Computed values

crystal & symmetry & system & functional & remark & result \\
\hline
MgInSn₂ & P4/mmm, no. 123 & 119Sn Mössbauer resonance & r²SCAN & - & Sn Mössbauer isomer shift with respect to CaSnO₃ or SnO₂ 2.71 mm/s; quadrupolar splitting for Sn -0.66 mm/s; electric field gradient Vzz at Sn 7.77 ×10²¹ V/m²; η of the EFG at Sn 0.44 \\
TaVGe₄ & C2/m, no. 12 & - & r²SCAN & metallic, and in good metals electrons carry most of the heat & bulk-to-shear modulus ratio 1.25; longitudinal elastic wave velocity (vl) 5.78 km/s; transverse sound velocity 3.60 km/s; mean sound speed 3.96 km/s; T_Debye 475 K; lower limit of lattice thermal conductivity 1.2 W m-1 K-1 \\
Tl₃Sr₂NpS₆ & C2/m, no. 12 & - & r2SCAN+rVV10 & - & nearest-neighbour bond length d(Np–S) 2.60 Å; nearest-neighbour bond length d(Sr–S) 2.97 Å; nearest-neighbour bond length d(Tl–S) 3.09 Å \\
Ca(SCN)₂ & C2/c, no. 15 & - & r²SCAN & - & density-of-states mass of conduction electrons 6.7 m0; conduction band effective density of states Nc at room temperature 4.3e+20 cm^-3; gap to the next-higher conduction band 0.26 eV; effective hole mass 1.4 m0; valence-band density-of-states effective mass 3.4 m0; effective DOS Nv (T = 300 K) 1.6e+20 cm^-3 \\